We ran PBEsol+DMFT on RuAl2 [Fddd] and found that its max. long-lived d moment (PM state) is 0.016 μ_B and its maximum short-time (τ = 0) d-shell moment is 1.404 μ_B. When Ta2V3 [Fmmm, No. 69] is calculated with PBEsol+DMFT, the max. long-lived d moment (PM state) is 0.329 μ_B, the maximum short-time (τ = 0) d-shell moment is 1.917 μ_B and the quasiparticle mass renormalisation is 1.251. We ran PBEsol+DMFT on ZrScFePd [I4/mmm, No. 139] and found that its max. long-lived d moment (PM state) is 0.507 μ_B, its maximum short-time (τ = 0) d-shell moment is 1.782 μ_B and its quasiparticle mass renormalisation is 1.401. We ran PBEsol+DMFT on tetragonal Fe2B [I4/mcm] (at 8 GPa) and found that its max. long-lived d moment (PM state) is 0.954 μ_B, its maximum short-time (τ = 0) d-shell moment is 1.972 μ_B and its quasiparticle mass renormalisation is 2.258. When ZrTiVS6 [Cm, No. 8] (on the lattice of ZrTiSnS6) is calculated with PBEsol+DMFT, the max. long-lived d moment (PM state) is 1.090 μ_B, the maximum short-time (τ = 0) d-shell moment is 1.898 μ_B and the quasiparticle mass renormalisation is 2.582. When BaCoSiO6 [P312, No. 149] (on the lattice of BaIrSiO6) is calculated with PBEsol+DMFT, the max. long-lived d moment (PM state) is 2.780 μ_B and the maximum short-time (τ = 0) d-shell moment is 3.059 μ_B. When VNi2Pd [P4/mmm, No. 123] is calculated with PBEsol+DMFT, the max. long-lived d moment (PM state) is 1.258 μ_B, the maximum short-time (τ = 0) d-shell moment is 2.222 μ_B and the quasiparticle mass renormalisation is 2.014. When HfTiB4 [Immm, No. 71] is calculated with PBEsol+DMFT, the max. long-lived d moment (PM state) is 0.034 μ_B, the maximum short-time (τ = 0) d-shell moment is 1.546 μ_B and the quasiparticle mass renormalisation is 1.064. When YCo2BSi [I4mm, No. 107] is calculated with PBEsol+DMFT, the max. long-lived d moment (PM state) is 0.051 μ_B, the maximum short-time (τ = 0) d-shell moment is 1.400 μ_B and the quasiparticle mass renormalisation is 1.182. When Ti2CuSn [P4/mmm, No. 123] is calculated with PBEsol+DMFT, the max. long-lived d moment (PM state) is 0.429 μ_B, the maximum short-time (τ = 0) d-shell moment is 1.704 μ_B and the quasiparticle mass renormalisation is 1.440. When CuAu-I-type MnPd (+1% biaxial strain in the (001) plane) is calculated with PBEsol+DMFT, the max. long-lived d moment (PM state) is 3.981 μ_B and the maximum short-time (τ = 0) d-shell moment is 4.061 μ_B. We ran PBEsol+DMFT on HfZrNbN2 [R3m, No. 160] and found that its max. long-lived d moment (PM state) is 0.060 μ_B, its maximum short-time (τ = 0) d-shell moment is 1.682 μ_B and its quasiparticle mass renormalisation is 1.049.